[GGA-PBEsol] L12 Ni3Mn [Pm-3m], niobium-for-nickel substitution, on 1 of 24 sublattice sites: substitutional energy = 0.05 eV
[MS-PBEl] β′-Mg9Si5, molybdenum-for-magnesium substitution (11-fold site), on 1 of 18 sublattice sites (remark: doubtful: it includes the strain energy of another functional's geometry): substitutional energy = 1.82 eV
[r²SCAN] rhombohedral ordered ScSe0.2S0.8 [R-3m], chlorine-for-selenium substitution, on 1 of 4 sublattice sites: substitutional energy = 0.77 eV
[GGA-PBEsol] orthorhombic copper cadmium tin sulfide [Pmn2_1], phosphorus-for-sulfur substitution (site 1 of 3), on 1 of 16 sublattice sites: substitutional energy = 1.18 eV
[DFT-LDA] monoclinic ordered GeS0.125Se0.875 [Cm], antimony-for-selenium substitution (site 1 of 5), on 1 of 14 sublattice sites (remark: doubtful: it includes the strain energy of another functional's geometry): substitutional energy = 1.40 eV
[MACE-MPA-0 (machine-learned potential)] cubic Rh7Yb4Sb6 [Im-3m], indium-for-antimony substitution, on 1 of 24 sublattice sites: substitutional energy = 0.82 eV
[WC] orthorhombic distrontium cuprate [Immm], hydrogen-for-oxygen substitution (next to 1 Cu), on 1 of 15 sublattice sites (remark: doubtful: it includes the strain energy of another functional's geometry): substitutional energy = 3.36 eV
[GGA-PBEsol] In5GaN6 [R3], C substituting for N (site 4 of 4), 1 in 12: substitutional energy = 3.20 eV
[vdW-DF-cx] CsCl-type InRh [Pm-3m], germanium-for-indium substitution, on 1 of 16 sublattice sites (remark: doubtful: it includes the strain energy of another functional's geometry): substitutional energy = 0.37 eV
[PET-OMAD-S (machine-learned potential)] Ga2AlAsSb2 [Pm], Zn substituting for Ga (site 1 of 4), 1 in 8: substitutional energy = 0.50 eV
[PET-OMAD-S (machine-learned potential)] A15 AlMo3, zirconium-for-aluminum substitution, on 1 of 8 sublattice sites: substitutional energy = 2.05 eV
[GGA-PBEsol] tetragonal AlGa2Ir3 [P4/mmm], tin-for-gallium substitution, on 1 of 8 sublattice sites: substitutional energy = 1.23 eV
[WC] monoclinic Ga4In2P5Sb [Cm], tin-for-gallium substitution (site 4 of 4), on 1 of 12 sublattice sites (remark: doubtful: it includes the strain energy of another functional's geometry): substitutional energy = 1.36 eV
[GGA-PBEsol] monoclinic Al4Pt2Cr [C2/m], gallium-for-aluminum substitution (11-fold site), on 1 of 24 sublattice sites: substitutional energy = 0.50 eV
[r²SCAN] tetragonal RhTi2 [I4/mmm], gold-for-titanium substitution, on 1 of 18 sublattice sites: substitutional energy = 0.92 eV
[HSE] BaSi2 [P6/mmm], W substituting for Si, 1 in 24 (remark: doubtful: it includes the strain energy of another functional's geometry): substitutional energy = 1.68 eV